First-principles data

C13H19NO2 [Cc, No. 9]; r2SCAN+rVV10; formation energy -0.21 eV/atom
Ta5NiRu6 [Immm, No. 71]; r²SCAN; formation energy -0.36 eV/atom
CsCaGaS3 [Cmcm, No. 63]; r2SCAN+rVV10; formation energy -1.62 eV/atom
N2S3O2 [C2/c, No. 15]; r2SCAN+rVV10; formation energy -0.16 eV/atom